Ga3ZnAu4Ba2 [P-4m2] | r2SCAN | formation energy -0.61 eV/atom
PdCu3Au7 [P3m1] | r2SCAN | mean Bader basin volume (Pd) 15.3 Å³ | mean Bader basin volume (Cu) 12.3 Å³ | mean Bader basin volume (Au) 18.7 Å³
Mo2Gd2O7 [I41/a] | r²SCAN+U shifted to the HSE06 gap | refractive index at long wavelengths 2.42 | electronic permittivity 5.87 | refractive index at 589 nm 2.33 | birefringence at long wavelengths 0.008 | birefringence at 589 nm 0.030 | onset of direct absorption at 1 per μm 1.41 eV
PuAl2Sr3O9 [P-3m1] | r2SCAN | electron density of states mass 9.9 m_e | effective density of conduction states at 300 K 7.8e+20 per cm³ | distance to the next conduction band of its spin 0.01 eV | hole mass 3.7 m_e | hole density of states mass 3.0 m_e | effective density of valence states at 300 K 1.3e+20 per cm³
Bi2Mg2Sr [P-3m1] | r²SCAN+rVV10 | elastic constant (C11) 75.2 GPa | elastic constant (C12) 23.2 GPa | elastic constant (C13) 20.2 GPa | elastic constant (C33) 67.1 GPa | elastic constant (C44) 28.3 GPa | elastic constant (C14) 5.8 GPa
AuAgBaSiTe4 [C2] | r²SCAN shifted to the HSE06 gap + SOC | theoretical onset above band gap 0.01 eV | onset of direct absorption at 10 per μm 2.15 eV | direct absorption at 589 nm 8.9 per μm | efficiency of an ideal solar cell 0.5 μm thick by direct absorption 8.1 %
Nb2Sr4O9 [P1] | HSE06 | theoretical band gap 4.59 eV
Sc2AuAs [Cmcm] | r2SCAN | mean Bader charge (Sc) 1.66 e | mean Bader charge (Au) -1.59 e | mean Bader charge (As) -1.74 e
TaNb5Ir2 [P-4m2] | r2SCAN | colour CIELAB (L*) 84 | colour CIELAB (a*) -1 | colour CIELAB (b*) 1 | colour CIELAB (C*) 1
Al3Pt4ScCa2 [P-4m2] | r2SCAN | colour CIELAB (L*) 78 | colour CIELAB (a*) 1 | colour CIELAB (b*) 6 | colour CIELAB (C*) 6
CoNi2S6 [C2/m] | r²SCAN+rVV10 | formation energy -0.35 eV/atom
ULi2Se3 [Cmmm] | r²SCAN shifted to the HSE06 gap | theoretical onset above band gap 0.10 eV | onset of direct absorption at 10 per μm 3.46 eV | direct absorption at 589 nm 0.00 per μm | efficiency of an ideal solar cell 0.5 μm thick by direct absorption 11.6 %
Ga5CoSr [P4/mmm] | r2SCAN | nearest neighbours (Co–Ga) 2.49 Å | nearest neighbours (Sr–Ga) 3.03 Å
Y2AsSe [I41/amd] | r2SCAN | permittivity at 633 nm (ε1) 3.0 | permittivity at 633 nm (ε2) 0.92
CrV3 [Immm] | r2SCAN | nearest neighbours (V–Cr) 2.48 Å
Ni2ZrCa [P4/mmm] | r2SCAN | absorption of a small sphere in water (400 to 700 nm) 22 μm²/μm³ | absorption of a small sphere in water (700 to 1350 nm) 5.8 μm²/μm³